When ScPd3B (scandium palladium boride) (Pm-3m, #221) (lattice parameters set to LaPd3B values) is calculated with PBEsol+SOC, the density of states within about 0.2 eV of the Fermi level is 0.764 states/eV per atom.

We ran DFT-HSE06 on UBiTe (P4/nmm) (+3% biaxial strain in the (001) plane) and found that its density of states within about 0.2 eV of the Fermi level is 0.274 states/eV per atom, its spin polarisation near the Fermi level is 32.99 % and its largest spin moment on one atom is 2.713 μB.

We ran DFT-r2SCAN on intermetallic RuNi2Cu3 (Pm, #6) (ε_biax = +2% in the (010) plane, all other strains zero) and found that its density of states within about 0.2 eV of the Fermi level is 1.052 states/eV per atom, its energy relative to the unstrained cell is 13.10 meV/atom and its mean in-plane stress, positive in tension is 8.536 GPa.

When Te (Pm-3m) (at 1.5 GPa) is calculated with vdW-DF3-opt2, the density of states within about 0.2 eV of the Fermi level is 0.542 states/eV per atom and the mean Fermi velocity is 16.18 10⁵ m/s.

When LaCr2Si2 (I4/mmm) (+0.8% uniaxial strain along [110]) is calculated with DFT-r2SCAN, the density of states within about 0.2 eV of the Fermi level is 0.457 states/eV per atom, the largest spin moment on one atom is 3.473 μB, the energy relative to the unstrained cell is 0.574 meV/atom and the uniaxial stress, positive in tension is 1.212 GPa.

When intermetallic W2Nb (Cmcm, #63) is calculated with DFT-r2SCAN, the density of states within about 0.2 eV of the Fermi level is 0.403 states/eV per atom.

We ran DFT-PBEsol on intermetallic Ti4CrMoPt2 (P4/mmm, #123) and found that its density of states within about 0.2 eV of the Fermi level is 0.706 states/eV per atom, its shear modulus (Hill average) is 67.48 GPa, its Young's modulus (Hill average) is 182.0 GPa, its elastic constant C11 is 300.5 GPa, its elastic constant C12 is 158.9 GPa and its elastic constant C13 is 136.7 GPa.

When intermetallic CaAu2Sn7 (I4/mmm, #139) (under uniaxial strain of +1.5% in the [001] direction) is calculated with DFT-PBEsol, the density of states within about 0.2 eV of the Fermi level is 0.480 states/eV per atom and the uniaxial stress, positive in tension is 0.244 GPa.

When intermetallic TiAgGa (P63/mmc, #194) (biaxial ε∥ = +1.5%, (0001) plane) is calculated with optB88-vdW, the density of states within about 0.2 eV of the Fermi level is 0.911 states/eV per atom.

When intermetallic Fe2Mn3Pt2Ni (Amm2, #38) is calculated with DFT-PBEsol, the density of states within about 0.2 eV of the Fermi level is 1.208 states/eV per atom, the spin polarisation near the Fermi level is 25.80 % and the largest spin moment on one atom is 2.771 μB.

When niobium (Nb) (Im-3m, #229) (biaxial ε∥ = +0.8%, (110) plane) is calculated with AM05, the density of states within about 0.2 eV of the Fermi level is 1.565 states/eV per atom and the mean Fermi velocity is 5.452 10⁵ m/s.

When intermetallic La4Rh4InPb (C2/m, #12) is calculated with DFT-PBEsol, the density of states within about 0.2 eV of the Fermi level is 0.783 states/eV per atom.

We ran optB86b-vdW on Sn4C2AsSe (P-6m2, #187) and found that its density of states within about 0.2 eV of the Fermi level is 0.247 states/eV per atom.

When intermetallic WCrPd4 (P4/mmm, #123) (lattice parameters set to WMoPd4 values) is calculated with WC, the density of states within about 0.2 eV of the Fermi level is 0.998 states/eV per atom.

When TiVB2 (titanium vanadium boride) (Amm2, #38) is calculated with DFT-r2SCAN, the density of states within about 0.2 eV of the Fermi level is 0.448 states/eV per atom and the mean Fermi velocity is 3.832 10⁵ m/s.

When tantalum (Ta) (Fd-3m, #227) is calculated with LAK, the density of states within about 0.2 eV of the Fermi level is 1.054 states/eV per atom.

When Ta5W4Mo (P4/mmm) (+3% uniaxial strain along [110], other dimensions held) is calculated with DFT-HSE06, the density of states within about 0.2 eV of the Fermi level is 0.626 states/eV per atom, the energy relative to the unstrained cell is 15.73 meV/atom and the uniaxial stress, positive in tension is 9.518 GPa.

When intermetallic LaMn2Sn2 (I4/mmm, #139) is calculated with PBEsol+SOC, the density of states within about 0.2 eV of the Fermi level is 0.837 states/eV per atom, the largest spin moment on one atom is 3.273 μB and the largest orbital moment on one atom, in size is 0.025 μB.

We ran DFT-PBEsol on intermetallic Fe3Co3Pt4 (P3m1, #156) and found that its density of states within about 0.2 eV of the Fermi level is 1.033 states/eV per atom, its spin polarisation near the Fermi level is -44.51 % and its largest spin moment on one atom is 2.813 μB.

We ran AM05 on TcCuF6 (technetium copper fluoride) (R-3, #148) (biaxial ε∥ = +0.75%, (0001) plane) (remark: doubtful: the average over energy may be far from the value at the Fermi level itself, and can even change the other way) and found that its density of states within about 0.2 eV of the Fermi level is 1.513 states/eV per atom.

We ran WC on BaCu2Sn2 (P4/nmm) (remark: doubtful) and found that its density of states within about 0.2 eV of the Fermi level is 0.565 states/eV per atom.

When intermetallic Nb3Ru4In (R-3m, #166) is calculated with DFT (LDA), the density of states within about 0.2 eV of the Fermi level is 1.058 states/eV per atom.

When intermetallic Al2Cu (P-3m1, #164) is calculated with DFT-PBEsol, the density of states within about 0.2 eV of the Fermi level is 0.305 states/eV per atom.

When intermetallic Zr2VNi3 (R-3m, #166) is calculated with DFT-r2SCAN, the density of states within about 0.2 eV of the Fermi level is 1.216 states/eV per atom.

When Ba2IrO4 (barium iridium oxide) (I4/mmm, #139) is calculated with DFT (LDA), the density of states within about 0.2 eV of the Fermi level is 0.547 states/eV per atom.

When intermetallic HfPt8 (I4/mmm, #139) is calculated with vdW-DF-cx, the density of states within about 0.2 eV of the Fermi level is 0.928 states/eV per atom.

When Hf2Ir2Zn (P4/mbm) is calculated with AM05, the density of states within about 0.2 eV of the Fermi level is 0.693 states/eV per atom.

When intermetallic Pd2Zn3 (P-3m1, #164) (biaxial ε∥ = +1%, (0001) plane) is calculated with TM, the density of states within about 0.2 eV of the Fermi level is 0.372 states/eV per atom, the energy relative to the unstrained cell is 0.957 meV/atom and the mean in-plane stress, positive in tension is 1.891 GPa.

When Hf3N2 (hafnium nitride) (R-3c, #167) is calculated with DFT-PBEsol, the density of states within about 0.2 eV of the Fermi level is 0.379 states/eV per atom.

When HfH2Te2 (C2/m) is calculated with DFT-r2SCAN, the density of states within about 0.2 eV of the Fermi level is 0.115 states/eV per atom.

When intermetallic Pd5Ag (C2/m, #12) is calculated with DFT-PBEsol, the density of states within about 0.2 eV of the Fermi level is 1.693 states/eV per atom.

When intermetallic FePd2Au (R-3m, #166) is calculated with PBEsol+SOC, the density of states within about 0.2 eV of the Fermi level is 0.662 states/eV per atom, the largest spin moment on one atom is 2.980 μB and the largest orbital moment on one atom, in size is 0.081 μB.